First-principles data

Formula	Space group	System	Theory	Result
Zr2CoGa	P21/m	(010) surface, 5.6 Å film	vdW-DF3-opt2	N(E) within ~0.2 eV of EF 1.075 states/eV per atom
Rh3Co7	Amm2	(110) surface, 7.8 Å film	r2SCAN	N(E) within ~0.2 eV of EF 0.778 states/eV per atom; spin polarization ratio near the Fermi energy -59.00 %; largest local magnetic moment (spin contribution) 2.207 μ_B
LaCo2	P6/mmm, no. 191	(11-20) face, 7.8 Å film	r2SCAN	N(E) within ~0.2 eV of EF 0.700 states/eV per atom; spin polarization ratio near the Fermi energy -25.72 %; largest local magnetic moment (spin contribution) 1.719 μ_B
MgSc2Ir	-	slab cut parallel to the (110) plane, about 9 Å thick (on the ordered crystal's own axes), with Co for the outermost Ir	HISS	N(E) within ~0.2 eV of EF 0.644 states/eV per atom
YScAsTe	R3m, no. 160	(11-20) face, 10.0 Å film	r2SCAN+D3(BJ)-ATM	N(E) within ~0.2 eV of EF 0.329 states/eV per atom
TiNiGe2	P4/nmm	-	HSE06	N(E) within ~0.2 eV of EF 0.509 states/eV per atom
Ru4FeIr4	I4/mmm, no. 139	(110) face, 11.3 Å film	PBEsol	N(E) within ~0.2 eV of EF 1.179 states/eV per atom; spin polarization ratio near the Fermi energy -4.34 %; largest local magnetic moment (spin contribution) 1.985 μ_B
SrAu2AgAl2	P-3m1, no. 164	(11-20) face, 8.8 Å film	HSE06	N(E) within ~0.2 eV of EF 0.320 states/eV per atom
TaCoAl2	P4/mmm, no. 123	(110) face, 8.0 Å film	HSE06	N(E) within ~0.2 eV of EF 0.315 states/eV per atom; spin polarization ratio near the Fermi energy 5.12 %; largest local magnetic moment (spin contribution) 1.633 μ_B
TiCoP	Pnma, no. 62	(010) face, 3.5 Å film	r2SCAN	N(E) within ~0.2 eV of EF 0.999 states/eV per atom
Au3Sn2Sb2	C2/m, no. 12	-	r2SCAN	N(E) within ~0.2 eV of EF 0.400 states/eV per atom
Ti3Co2Au3	P-62m, no. 189	(10-10) face, 5.9 Å film	vdW-DF3-opt2	N(E) within ~0.2 eV of EF 1.136 states/eV per atom